Computed values

Q: What does HSE06 give for the fluorine-silicon pair (F_O–Si_Hf) in ordered Hf0.5Zr0.5O2 [Pc] (polar orthorhombic phase, Hf and Zr in alternate (001) planes, charge 0, spin 1/2, on the O site with 2 Hf and 1 Zr at a mean 2.11 Å, about C1 symmetry, nucleus: F with 1 Hf at 2.07 Å and 1 Zr at 2.19 Å, part of the defect, 2.64 Å from the atom with the most spin) (remark: this charge is never the stable one; in a test radical the isotropic part was over 25% off the all-electron value)?
A: The isotropic ¹⁹F hyperfine coupling constant is 234 MHz and the anisotropic ¹⁹F hyperfine constant b (A∥ = a + 2b) is 28.2 MHz.

Task: estimate the PBEsol on HSE06 geometries result for the tungsten-fluorine pair (W_In–F_i) in IGZO (InGaZnO4) [P2/m] (Ga and Zn ordered in rows, charge +1, spin 1/2, on the In site with 6 O at a mean 2.19 Å, about Cs symmetry, nucleus: F with 2 In at 2.19 Å, 3 O at 2.21 to 2.46 Å and 1 Ga at 2.33 Å, part of the defect, 3.52 Å from the atom with the most spin) (remark: sensitive to the k-mesh; rough, as it's sensitive to the k-mesh; in a test radical the isotropic part was over 25% off the all-electron value).
Answer: isotropic ¹⁹F hyperfine coupling constant 4.41 MHz and anisotropic ¹⁹F hyperfine constant b (A∥ = a + 2b) -2.76 MHz

Q: What does DD-PBE0 on HSE06 geometries give for the fluorine-fluorine pair (F_N–F_N) in gallium(III) nitride (GaN) (charge +1, spin 1/2, about C1 symmetry, nucleus: F with 2 Ga at 1.94 to 2.02 Å and 1 F at 2.22 Å, part of the defect, 4.18 Å from the atom with the most spin) (remark: this charge is never the stable one; rough, as it's sensitive to the k-mesh)?
A: The isotropic ¹⁹F hyperfine coupling constant is 4.66 MHz and the anisotropic ¹⁹F hyperfine constant b (A∥ = a + 2b) is 0.77 MHz.

Task: estimate the PBEsol on HSE06 geometries result for the fluorine-magnesium pair (F_C–Mg_Si) in 4H-silicon carbide [P6_3mc] (4H polytype, charge 0, spin 1/2, on the hexagonal site of C and the quasi-cubic site of Si, about C1 symmetry, nucleus: F with 2 Si at 1.80 to 2.03 Å and 1 Mg at 2.06 Å, part of the defect, 2.62 Å from the atom with the most spin) (remark: this charge is never the stable one; in a test radical the isotropic part was over 25% off the all-electron value).
Answer: isotropic ¹⁹F hyperfine coupling constant 1327 MHz and anisotropic ¹⁹F hyperfine constant b (A∥ = a + 2b) 53.6 MHz

Q: What does r2SCAN on HSE06 geometries give for the carbon-fluorine pair (C_O–F_O) in baddeleyite (zirconium dioxide) (charge 0, spin 1/2, on the O site with 4 Zr at a mean 2.21 Å and the O site with 3 Zr at a mean 2.09 Å, about C1 symmetry, nucleus: F with 3 Zr at 2.12 to 2.35 Å, part of the defect, 2.64 Å from the atom with the most spin) (remark: this charge is never the stable one; in a test radical the isotropic part was over 25% off the all-electron value)?
A: The isotropic ¹⁹F hyperfine coupling constant is -12.6 MHz and the anisotropic ¹⁹F hyperfine constant b (A∥ = a + 2b) is 3.95 MHz.

Q: What does r2SCAN on HSE06 geometries give for the titanium-fluorine pair (Ti_Hf–F_i) in m-hafnia (charge -2, spin 1/2, about C1 symmetry, nucleus: F with 3 Hf at 2.19 to 2.37 Å and 5 O at 2.28 to 2.52 Å, part of the defect, 3.25 Å from the atom with the most spin) (remark: in a test radical the isotropic part was over 25% off the all-electron value)?
A: The isotropic ¹⁹F hyperfine coupling constant is 1.31 MHz and the anisotropic ¹⁹F hyperfine constant b (A∥ = a + 2b) is 3.51 MHz.

Q: What does DD-PBE0 on HSE06 geometries give for the fluorine-nitrogen pair (F_O–N_O) in rutile germania (charge +1, spin 1/2, about C2v symmetry, nucleus: F with 3 Ge at 2.01 to 2.07 Å, part of the defect, 2.46 Å from the atom with the most spin)?
A: The isotropic ¹⁹F hyperfine coupling constant is -32.9 MHz, the anisotropic ¹⁹F hyperfine constant b (A∥ = a + 2b) is 3.38 MHz and the spin-up minus spin-down electron count in the atom's Voronoi cell is -0.002 electrons.